{"formula": "Li₄Sc₃SbS₈", "sg": "#166", "xc": "r2SCAN with spin–orbit coupling", "valence spin splitting [meV]": 0.00, "valence spin splitting coefficient α [eV Å]": 0.00, "conduction spin splitting [meV]": 0.00, "conduction spin splitting coefficient α [eV Å]": 0.00}
{"formula": "Rb₂CaCeS₄", "sg": "#10", "xc": "r2SCAN with spin–orbit coupling", "valence spin splitting [meV]": 0.00, "valence spin splitting coefficient α [eV Å]": 0.00, "conduction spin splitting [meV]": 0.00, "conduction spin splitting coefficient α [eV Å]": 0.00}
{"formula": "KYMgSe₃", "sg": "#63", "xc": "r2SCAN with spin–orbit coupling", "valence spin splitting [meV]": 0.00, "valence spin splitting coefficient α [eV Å]": 0.00, "conduction spin splitting [meV]": 0.00, "conduction spin splitting coefficient α [eV Å]": 0.00}
{"formula": "Ag3Sc3HfTe8", "sg": "R-3m", "xc": "r2SCAN with spin–orbit coupling", "valence spin splitting [meV]": 0.00, "valence spin splitting coefficient α [eV Å]": 0.00, "conduction spin splitting [meV]": 0.00, "conduction spin splitting coefficient α [eV Å]": 0.00}
{"formula": "AlRhCl6", "sg": "C2", "xc": "r2SCAN with spin–orbit coupling", "valence spin splitting [meV]": 5, "valence spin splitting coefficient α [eV Å]": 0.08, "conduction spin splitting [meV]": 4}
{"formula": "CsCaInBr₆", "sg": "#149", "xc": "r2SCAN with spin–orbit coupling", "valence spin splitting [meV]": 14, "valence spin splitting coefficient α [eV Å]": 0.06, "conduction spin splitting [meV]": 0.00}
{"formula": "SrGe(AsO₄)₂", "sg": "#12", "xc": "r2SCAN with spin–orbit coupling", "valence spin splitting [meV]": 0.00, "valence spin splitting coefficient α [eV Å]": 0.00, "conduction spin splitting [meV]": 0.00, "conduction spin splitting coefficient α [eV Å]": 0.00}
{"formula": "BaYON", "sg": "#29", "xc": "r2SCAN with spin–orbit coupling", "valence spin splitting [meV]": 5, "conduction spin splitting [meV]": 0.00}
{"formula": "Na₂NiSe₂", "sg": "#36", "xc": "r2SCAN with spin–orbit coupling", "valence spin splitting [meV]": 0.00, "conduction spin splitting [meV]": 2}
{"formula": "BiIrTe", "sg": "#198", "xc": "r2SCAN with spin–orbit coupling", "valence spin splitting [meV]": 230, "conduction spin splitting [meV]": 24}
{"formula": "Cs₃AgF₆", "sg": "#139", "xc": "r2SCAN with spin–orbit coupling", "valence spin splitting [meV]": 0.00, "valence spin splitting coefficient α [eV Å]": 0.00, "conduction spin splitting [meV]": 0.00, "conduction spin splitting coefficient α [eV Å]": 0.00}
{"formula": "KTh₂(PO₄)₃", "sg": "#15", "xc": "r2SCAN with spin–orbit coupling", "valence spin splitting [meV]": 0.00, "valence spin splitting coefficient α [eV Å]": 0.00, "conduction spin splitting [meV]": 0.00, "conduction spin splitting coefficient α [eV Å]": 0.00}
{"formula": "RbLaMgCl₆", "sg": "#163", "xc": "r2SCAN with spin–orbit coupling", "valence spin splitting [meV]": 0.00, "valence spin splitting coefficient α [eV Å]": 0.00, "conduction spin splitting [meV]": 0.00, "conduction spin splitting coefficient α [eV Å]": 0.00}
{"formula": "RbMgAsI₆", "sg": "#149", "xc": "r2SCAN with spin–orbit coupling", "valence spin splitting [meV]": 180, "conduction spin splitting [meV]": 84}
{"formula": "Na₂Bi(CO₃)(PO₄)", "sg": "#11", "xc": "r2SCAN with spin–orbit coupling", "valence spin splitting [meV]": 0.00, "valence spin splitting coefficient α [eV Å]": 0.00, "conduction spin splitting [meV]": 0.00, "conduction spin splitting coefficient α [eV Å]": 0.00}
{"formula": "C₂₀H₂₆N₄O₆", "sg": "#2", "xc": "r2SCAN with spin–orbit coupling", "valence spin splitting [meV]": 0.00, "valence spin splitting coefficient α [eV Å]": 0.00, "conduction spin splitting [meV]": 0.00, "conduction spin splitting coefficient α [eV Å]": 0.00}
{"formula": "PbNbF₇", "sg": "#11", "xc": "r2SCAN with spin–orbit coupling", "valence spin splitting [meV]": 0.00, "valence spin splitting coefficient α [eV Å]": 0.00, "conduction spin splitting [meV]": 0.00, "conduction spin splitting coefficient α [eV Å]": 0.00}
{"formula": "CaThCl₆", "sg": "#148", "xc": "r2SCAN with spin–orbit coupling", "valence spin splitting [meV]": 0.00, "valence spin splitting coefficient α [eV Å]": 0.00, "conduction spin splitting [meV]": 0.00, "conduction spin splitting coefficient α [eV Å]": 0.00}
{"formula": "Ba4Ce3O10", "sg": "I4/mmm", "xc": "r2SCAN with spin–orbit coupling", "valence spin splitting [meV]": 0.00, "valence spin splitting coefficient α [eV Å]": 0.00, "conduction spin splitting [meV]": 0.00, "conduction spin splitting coefficient α [eV Å]": 0.00}
{"formula": "RbTl2BrF2", "sg": "P21/m", "xc": "r2SCAN with spin–orbit coupling", "valence spin splitting [meV]": 0.00, "valence spin splitting coefficient α [eV Å]": 0.00, "conduction spin splitting [meV]": 0.00, "conduction spin splitting coefficient α [eV Å]": 0.00}
{"formula": "LaPO₄", "sg": "#63", "xc": "r2SCAN with spin–orbit coupling", "valence spin splitting [meV]": 0.00, "valence spin splitting coefficient α [eV Å]": 0.00, "conduction spin splitting [meV]": 0.00, "conduction spin splitting coefficient α [eV Å]": 0.00}
{"formula": "CsRbSiTeSe₂", "sg": "#12", "xc": "r2SCAN with spin–orbit coupling", "valence spin splitting [meV]": 0.00, "valence spin splitting coefficient α [eV Å]": 0.00, "conduction spin splitting [meV]": 0.00, "conduction spin splitting coefficient α [eV Å]": 0.00}
{"formula": "SnN₂S₂", "sg": "#12", "xc": "r2SCAN with spin–orbit coupling", "valence spin splitting [meV]": 0.00, "valence spin splitting coefficient α [eV Å]": 0.00, "conduction spin splitting [meV]": 0.00, "conduction spin splitting coefficient α [eV Å]": 0.00}
{"formula": "CsTl₃In₂Cl₆", "sg": "#12", "xc": "r2SCAN with spin–orbit coupling", "valence spin splitting [meV]": 0.00, "valence spin splitting coefficient α [eV Å]": 0.00, "conduction spin splitting [meV]": 0.00, "conduction spin splitting coefficient α [eV Å]": 0.00}
{"formula": "In₅Cl₄F₃", "sg": "#12", "xc": "r2SCAN with spin–orbit coupling", "valence spin splitting [meV]": 0.00, "valence spin splitting coefficient α [eV Å]": 0.00, "conduction spin splitting [meV]": 0.00, "conduction spin splitting coefficient α [eV Å]": 0.00}
{"formula": "RaAl₂As₂O₇", "sg": "#155", "xc": "r2SCAN with spin–orbit coupling", "valence spin splitting [meV]": 6, "conduction spin splitting [meV]": 9}
{"formula": "Cs2Nb3O5Cl7", "sg": "C2/c", "xc": "r2SCAN with spin–orbit coupling", "valence spin splitting [meV]": 0.00, "valence spin splitting coefficient α [eV Å]": 0.00, "conduction spin splitting [meV]": 0.00, "conduction spin splitting coefficient α [eV Å]": 0.00}
{"formula": "Pb₂Hg₄O(NO₃)₆", "sg": "#227", "xc": "r2SCAN with spin–orbit coupling", "valence spin splitting [meV]": 0.00, "valence spin splitting coefficient α [eV Å]": 0.00, "conduction spin splitting [meV]": 0.00, "conduction spin splitting coefficient α [eV Å]": 0.00}
{"formula": "CsAgThSe3", "sg": "Cmcm", "xc": "r2SCAN with spin–orbit coupling", "valence spin splitting [meV]": 0.00, "valence spin splitting coefficient α [eV Å]": 0.00, "conduction spin splitting [meV]": 0.00, "conduction spin splitting coefficient α [eV Å]": 0.00}
{"formula": "Cs₂NaAs₇", "sg": "#14", "xc": "r2SCAN with spin–orbit coupling", "valence spin splitting [meV]": 0.00, "valence spin splitting coefficient α [eV Å]": 0.00, "conduction spin splitting [meV]": 0.00, "conduction spin splitting coefficient α [eV Å]": 0.00}
{"formula": "RbK2GaI4", "sg": "P2/m", "xc": "r2SCAN with spin–orbit coupling", "valence spin splitting [meV]": 0.00, "valence spin splitting coefficient α [eV Å]": 0.00, "conduction spin splitting [meV]": 0.00, "conduction spin splitting coefficient α [eV Å]": 0.00}
{"formula": "C₁₀H₁₂N₂O₂S", "sg": "#2", "xc": "r2SCAN with spin–orbit coupling", "valence spin splitting [meV]": 0.00, "valence spin splitting coefficient α [eV Å]": 0.00, "conduction spin splitting [meV]": 0.00, "conduction spin splitting coefficient α [eV Å]": 0.00}